Simulation summary

formula  system  functional  remark  mean Hf 4f binding energy shift in the initial-state approximation, relative to the average binding energy in amorphous HfO2 at 3–5.5 Å from the metal [eV]  lowest hafnium 4f core-level binding-energy shift (initial state) from the average over the amorphous HfO2 region 3 to 5.5 Å from the metal [eV]  maximum Hf 4f initial-state CLS with respect to the average line position 3–5.5 Å from the metal in a-HfO2 [eV]
TiN(001)/a-HfO2/TiN(001) stack with 5.2 extra O atoms per nm²  model's 5 Hf atoms bonded to seven O and one N in the amorphous HfO2 in a stack  PBEsol on r2SCAN geometries  atoms' shifts narrowly missed their lab check; one small model of the interface; the stack has a lower, rebuilt form; the shift's zero is unsure by a few tenths of an eV; the frozen core made Hf's shifts 21% too large in test molecules  0.15  -0.08  0.43